Task: estimate the PBEsol result for trigonal Si3C (P-3m1, no. 164).
Answer: density of states within about 0.2 eV of the Fermi level 0.210 states/eV per atom

Task: estimate the r2SCAN+SOC result for L12 Al3Zr.
Answer: density of states within about 0.2 eV of the Fermi level 0.434 states/eV per atom and mean Fermi velocity 7.440 10⁵ m/s

Q: What does vdW-DF-cx give for diamond-cubic Ge (Fd-3m, no. 227)?
A: The density of states within about 0.2 eV of the Fermi level is 0.018 states/eV per atom.

Q: What does HSE06 give for orthorhombic Cd6PtPdSr2 (Amm2, no. 38) (remark: doubtful)?
A: The density of states within about 0.2 eV of the Fermi level is 0.441 states/eV per atom.

Q: What does PBEsol give for cubic Rh2Sb (Fm-3m, no. 225)?
A: The density of states within about 0.2 eV of the Fermi level is 0.407 states/eV per atom and the mean Fermi velocity is 7.221 10⁵ m/s.

Q: What does rSCAN give for hexagonal Al2V (P6/mmm, no. 191)?
A: The density of states within about 0.2 eV of the Fermi level is 0.977 states/eV per atom and the mean Fermi velocity is 2.274 10⁵ m/s.

Task: estimate the MS2 result for cubic Rh2ZrSc (Fm-3m, no. 225).
Answer: density of states within about 0.2 eV of the Fermi level 0.802 states/eV per atom and mean Fermi velocity 4.215 10⁵ m/s

Q: What does HSE06 give for tetragonal Ni2Pd2GeSi (P4mm, no. 99)?
A: The density of states within about 0.2 eV of the Fermi level is 0.123 states/eV per atom.

Task: estimate the PBEsol result for cubic GaIrHfMg (F-43m, no. 216).
Answer: density of states within about 0.2 eV of the Fermi level 0.415 states/eV per atom and mean Fermi velocity 4.560 10⁵ m/s

Q: What does PBEsol give for tetragonal SnGe3 (P-4m2, no. 115)?
A: The density of states within about 0.2 eV of the Fermi level is 0.057 states/eV per atom.

Task: estimate the PBEsol result for tetragonal Zn2Sr (I41/amd, no. 141).
Answer: density of states within about 0.2 eV of the Fermi level 0.728 states/eV per atom, Drude plasma energy (mean over directions) 4.747 eV, Drude plasma energy (in the basal plane) 4.879 eV, Drude plasma energy (along c) 4.470 eV, resistivity times mean free path, ρλ (mean over directions) 12.78 10⁻¹⁶ Ω m² and resistivity times mean free path, ρλ (in the basal plane) 12.00 10⁻¹⁶ Ω m²

Task: estimate the optB88-vdW result for trigonal Ga2Ag2MgSr (P-3m1, no. 164).
Answer: density of states within about 0.2 eV of the Fermi level 0.429 states/eV per atom

Task: estimate the LDA result for tetragonal CdY2La (P4/mmm, no. 123) (at the lattice parameters of LaY2In).
Answer: density of states within about 0.2 eV of the Fermi level 1.370 states/eV per atom and mean Fermi velocity 2.551 10⁵ m/s

Task: estimate the SCAN result for rock-salt CdO (biaxially strained by -1.2% in the (001) plane).
Answer: density of states within about 0.2 eV of the Fermi level 0.048 states/eV per atom, energy relative to the unstrained cell 2.704 meV/atom and mean in-plane stress, positive in tension -2.843 GPa

Q: What does LDA give for monoclinic RhRu2 (C2/c, no. 15) (at the lattice parameters of Ru2Ni)?
A: The density of states within about 0.2 eV of the Fermi level is 0.779 states/eV per atom.

Task: estimate the r2SCAN result for orthorhombic WNbSiP (Imm2, no. 44).
Answer: density of states within about 0.2 eV of the Fermi level 0.167 states/eV per atom, mean Fermi velocity 3.777 10⁵ m/s, Drude plasma energy (mean over directions) 2.088 eV and resistivity times mean free path, ρλ (mean over directions) 60.93 10⁻¹⁶ Ω m²

Q: What does r2SCAN give for rhombohedral Co3Si2 (R-3m, no. 166) (at the lattice parameters of Co3Ge2)?
A: The density of states within about 0.2 eV of the Fermi level is 0.558 states/eV per atom, the spin polarisation near the Fermi level is -50.12 % and the largest spin moment on one atom is 0.749 μB.

Task: estimate the OFR2 result for triclinic InAu (P-1, no. 2).
Answer: density of states within about 0.2 eV of the Fermi level 0.285 states/eV per atom and mean Fermi velocity 11.33 10⁵ m/s

Task: estimate the rev-vdW-DF2 result for trigonal Rh2Pd (P-3m1, no. 164).
Answer: density of states within about 0.2 eV of the Fermi level 1.675 states/eV per atom and mean Fermi velocity 3.483 10⁵ m/s

Task: estimate the PBEsol result for hexagonal Au5Mn (P-62m, no. 189) (at 9 GPa).
Answer: density of states within about 0.2 eV of the Fermi level 0.429 states/eV per atom, spin polarisation near the Fermi level -30.56 % and largest spin moment on one atom 3.973 μB

Task: estimate the HISS result for tetragonal ZnRh2Pd (I-4m2, no. 119).
Answer: density of states within about 0.2 eV of the Fermi level 0.312 states/eV per atom and mean Fermi velocity 4.026 10⁵ m/s

Task: estimate the LDA result for PtAu3 (Pmm2).
Answer: density of states within about 0.2 eV of the Fermi level 0.423 states/eV per atom and mean Fermi velocity 7.570 10⁵ m/s

Task: estimate the PBEsol result for trigonal Ir6CoFe2 (P-31m, no. 162) (biaxially strained by +1.5% in the (0001) plane).
Answer: density of states within about 0.2 eV of the Fermi level 1.033 states/eV per atom, spin polarisation near the Fermi level -10.66 %, largest spin moment on one atom 2.553 μB, energy relative to the unstrained cell 12.75 meV/atom and mean in-plane stress, positive in tension 10.01 GPa

Q: What does HSE03 give for Au2InSn (R3m)?
A: The density of states within about 0.2 eV of the Fermi level is 0.381 states/eV per atom.

Task: estimate the SOGGA result for tetragonal ZnCuTi (P4mm, no. 99).
Answer: density of states within about 0.2 eV of the Fermi level 0.895 states/eV per atom

Q: What does PBEsol+SOC give for CoIn2Cu (P4/mmm) (remark: not the ground state)?
A: The density of states within about 0.2 eV of the Fermi level is 0.442 states/eV per atom, the largest spin moment on one atom is 0.755 μB and the largest orbital moment on one atom, in size is 0.065 μB.

Task: estimate the r2SCAN+rVV10 result for trigonal Ge3S2Se3Te (P3m1, no. 156).
Answer: density of states within about 0.2 eV of the Fermi level 0.307 states/eV per atom

Q: What does HSE06 give for tetragonal RhFeSrP2 (I-4m2, no. 119)?
A: The density of states within about 0.2 eV of the Fermi level is 0.257 states/eV per atom, the shear modulus (Hill average) is 59.30 GPa, the Young's modulus (Hill average) is 148.6 GPa, the elastic constant C11 is 245.2 GPa, the elastic constant C12 is 69.65 GPa and the elastic constant C13 is 56.21 GPa.

Q: What does rev-vdW-DF2 give for tetragonal LiPt5 (P4/mmm, no. 123)?
A: The density of states within about 0.2 eV of the Fermi level is 1.404 states/eV per atom.

Q: What does HSEsol give for orthorhombic NiIrSi2 (Pmm2, no. 25)?
A: The density of states within about 0.2 eV of the Fermi level is 0.206 states/eV per atom and the mean Fermi velocity is 7.131 10⁵ m/s.

Task: estimate the PBEsol result for AlB2-type HfB2 (P6/mmm) (+1% uniaxial strain along [1-100]).
Answer: density of states within about 0.2 eV of the Fermi level 0.096 states/eV per atom, energy relative to the unstrained cell 1.747 meV/atom and uniaxial stress, positive in tension 5.691 GPa

Q: What does r2SCAN give for orthorhombic AlZnTa2 (Amm2, no. 38)?
A: The density of states within about 0.2 eV of the Fermi level is 0.432 states/eV per atom and the mean Fermi velocity is 4.213 10⁵ m/s.